Formula & Space group & System & Functional & Lowest optical phonon at the zone centre (negative if imaginary) [cm⁻¹] \\
\hline
ordered CdS0.25Se0.25Te0.5 & R3m, rhombohedral & +1% (0001) biaxial strain, out-of-plane dimension fixed & DFT (r2SCAN) & 25.02 \\
BaCaOS & P6_3mc, hexagonal & - & LC-ωPBE & 51.00 \\